a single Ni adatom on Ir(111) under 3% of biaxial tension was studied in r2SCAN+rVV10 (remark: this method missed its lab check on metal adatoms; the program warned about an electronic state), where its adatom binding energy relative to the free atom (negative = bound) equals -4.311 eV.